LuCl3 [C2/m] by HSE06 -> calculated E_g 6.18 eV
BaBeCl4 (barium beryllium chloride) [C2/m] by r2SCAN+rVV10 -> net magnetization 0.00 Bohr magnetons per atom
CaZnAsH [P3m1] by r2SCAN -> ρ_calc 4.45 g/cm3, decomposition energy ΔE_d (compound minus competing phases) 24 meV atom⁻¹, atomisation energy per atom 2.98 eV atom⁻¹
Y3CuCl3 (yttrium copper chloride) [Pm-3m] by r2SCAN+rVV10 -> formation enthalpy -1.60 eV atom⁻¹